DFT results

## TaOS in Cmmm
MACE-MPA-0 (machine-learned potential) results
remark: without LO-TO splitting
highest Γ-point phonon frequency: 569 cm⁻¹

## Ga3AsSb2 in Imm2, -2.4% uniaxial strain along [100], other dimensions held
PBE results
remark: without LO-TO splitting
highest Γ-point phonon frequency: 244 cm⁻¹

## ZnMgO2 in P3m1
PET-OMat-S (machine-learned potential) results
remark: without LO-TO splitting
highest Γ-point phonon frequency: 516 cm⁻¹

## Ge3Si in R3m, [0001], [11-20] shear strain component = +2.4%
Tersoff (force field) results
remark: without LO-TO splitting
highest Γ-point phonon frequency: 432 cm⁻¹

## AlGaIn2O6 in P-6m2, biaxial ε_∥ = +0.5%, (0001) plane
PBE results
remark: without LO-TO splitting
highest Γ-point phonon frequency: 698 cm⁻¹

## Zn5MgSe6 in P3m1
SevenNet-0 (machine-learned potential) results
remark: without LO-TO splitting
highest Γ-point phonon frequency: 283 cm⁻¹

## CdLi2GeO4 in C2/m
SevenNet-l3i5 (machine-learned potential) results
remark: without LO-TO splitting
highest Γ-point phonon frequency: 578 cm⁻¹

## AlGaPSb in R3m
PBE results
remark: without LO-TO splitting
highest Γ-point phonon frequency: 362 cm⁻¹

## TiN, -1% [001] uniaxial strain
GFN1-xTB (tight binding) results
remark: without LO-TO splitting
highest Γ-point phonon frequency: 309 cm⁻¹

## MoMgCd2O6 in I4/m
PBE results
remark: without LO-TO splitting
highest Γ-point phonon frequency: 807 cm⁻¹

## K3NaS2O8 in P-3m1, at 2.5 GPa
PBEsol results
remark: without LO-TO splitting
highest Γ-point phonon frequency: 1175 cm⁻¹

## Nb6CN5 in P2/m
PET-MAD-S 1.6 (machine-learned potential) results
remark: without LO-TO splitting
highest Γ-point phonon frequency: 722 cm⁻¹